splitting of surface-bound SiBr2Cl2 into surface-bound SiBr2Cl and one chlorine adatom on the molybdenum/silicon-terminated (110) face of tetragonal MoSi2; harmonic transition-state theory on r2SCAN+rVV10//rev-vdW-DF2 (remark: the same calculation in rev-vdW-DF2 missed its lab check on barriers; the barrier may be too low, as DFT didn't follow the whole path); log10 of the forward rate constant in s⁻¹ (200 °C): 8.7; log10 of the forward rate constant in s⁻¹ (300 °C): 9.4; log10 of the forward rate constant in s⁻¹ (400 °C): 9.9; log10 of the backward rate constant in s⁻¹ (300 °C, per site at unit coverages): 4.0; log10 of the reaction probability per collision from the gas (300 °C): 0.0